Simulation summary

With HSE06, we obtain for an N vacancy with added Cl near the interface of Al2O3 on Al0.25Ga0.75N(0001) (1.5 Å into the Al0.25Ga0.75N from interface 1, the Ga face, (0001), of Al0.25Ga0.75N against Al2O3) (remark: one site in one model; the defect moves or rebonds away from this site; not checked against measurements) an E_pass (vs. Cl2 molecules, EF at Al0.25Ga0.75N midgap, exothermic if negative) of -0.61 eV and a passivation reaction energy (negative if exothermic) from HCl, releasing 1/2 H2, Fermi level at mid-gap of Al0.25Ga0.75N of 0.37 eV.